First-principles data

r²SCAN gives the (0001) surface of Ca3Pb2Si3O11 in P3 (remark: may be polar) an E_surf of 0.96 J/m^2.
r²SCAN gives the (331) surface of Tl2Ru2O7 in Fd-3m an E_surf of 1.02 J/m^2.